DFT results

Within scalar-relativistic PBE0, an isolated system of one neutral beryllium atom and one neutral yttrium atom (lowest electronic state found, relative to the separate atoms) (remark: not checked against measurements) is found to have an interaction energy (2.4 Å apart) of -0.555 eV.

YZn12 [I4/mmm, no. 139] (r2SCAN structure) was studied in r2SCAN + spin-orbit coupling, where its ballistic conductance per area (across the (001) plane) equals 0.589 ×10¹⁵ S/m², its ballistic conductance per area (across the (100) plane) equals 0.385 ×10¹⁵ S/m², its ballistic conductance per area (across the (110) plane) equals 0.405 ×10¹⁵ S/m², its ballistic conductance per area (across the (101) plane) equals 0.549 ×10¹⁵ S/m² and its ballistic conductance per area (across the (111) plane) equals 0.522 ×10¹⁵ S/m².